We ran SevenNet-0 (machine-learned potential) on a Vac_Ni^0 center in Hf2ZrNi4Si4 (space group C2/m) (pure-element reservoirs, 33-atom supercell) and found that its ΔEf is 1.5 eV. When a P_Mn^0 center in MnNi5P (space group P4/mmm) (pure-element reservoirs, 28-atom supercell) is calculated with TM (remark: doubtful: it includes the strain energy of another functional's geometry), the ΔEf is -0.7 eV. When a neutral O vacancy in Mn7CdO12 (space group Im-3) (40-atom cell, from the pure elements) is calculated with r²SCAN+rVV10, the ΔEf is 4.3 eV. When a Vac_Zr^0 center in ZrTi2NiSi4 (space group Pm) (pure-element reservoirs, 32-atom supercell) is calculated with vdW-DF2 (remark: doubtful: it includes the strain energy of another functional's geometry), the ΔEf is 1.6 eV. We ran optPBE-vdW on a neutral Hf vacancy in HfPtPd2 (space group P4/mmm) (32-atom cell, from the pure elements) (remark: doubtful: it includes the strain energy of another functional's geometry) and found that its ΔEf is 3.5 eV. When a neutral Hf-on-Zr antisite (site 4 of 5) in HfZr5NbN7 (space group R3m) (42-atom cell, from the pure elements) is calculated with r²SCAN+SOC (remark: doubtful: it includes the strain energy of another functional's geometry), the ΔEf is 0.1 eV. We ran r²SCAN+SOC on a Pd_Ag^0 center in PdAg2GaF6 (space group P-1) (pure-element reservoirs, 30-atom supercell) (remark: doubtful: it includes the strain energy of another functional's geometry) and found that its ΔEf is 1.2 eV. We ran DFT-PBEsol on a Vac_Rb^0 center in RbMnSe2 (space group I-4m2) (pure-element reservoirs, 36-atom supercell) and found that its ΔEf is 2.3 eV. When a S_Te^0 center (next to 4 Cd) in Cd3Zn2S2Te3 (space group Cm) (pure-element reservoirs, 30-atom supercell) is calculated with hybrid DFT (HSE06) (remark: doubtful: it includes the strain energy of another functional's geometry), the ΔEf is -0.7 eV. When a Vac_N^0 center (next to 1 Al) in In3Al3N4P2 (space group P1) (pure-element reservoirs, 24-atom supercell) is calculated with optB88-vdW (remark: doubtful: it includes the strain energy of another functional's geometry), the ΔEf is 2.3 eV. We ran hybrid DFT (HSE06) on a neutral Au vacancy (5-fold site) in Ba2PdAu3Zn4 (space group P-4m2) (30-atom cell, from the pure elements) (remark: doubtful: it includes the strain energy of another functional's geometry) and found that its ΔEf is 1.4 eV. When a Vac_Li^0 center (6-fold site) in NaLi4NBr2 (space group R-3m) (pure-element reservoirs, 32-atom supercell) is calculated with DFT (LDA) (remark: doubtful: it includes the strain energy of another functional's geometry), the ΔEf is 1.5 eV. When a Va_Ho^0 center in zircon-type holmium orthovanadate (pure-element reservoirs, 36-atom supercell) is calculated with DFT-PBEsol, the ΔEf is 12.8 eV. When a Pd_Ge^0 center in Y2PdGe2 (space group P4/mbm) (pure-element reservoirs, 30-atom supercell) is calculated with hybrid DFT (HSE06) (remark: doubtful: it includes the strain energy of another functional's geometry), the ΔEf is 0.3 eV. We ran hybrid DFT (HSE06) on a neutral Te vacancy (site 5 of 5) in a sheet of In2Ga4Te5Se (36-atom cell, from the pure elements) and found that its ΔEf is 2.5 eV. When a Vac_Cd^0 center (site 1 of 2) in CdO (cadmium oxide) (space group Pmmn) (24-site supercell, μ_Cd at the Cd-rich limit) is calculated with DFT (LDA) (remark: doubtful: it includes the strain energy of another functional's geometry), the ΔEf is 5.4 eV.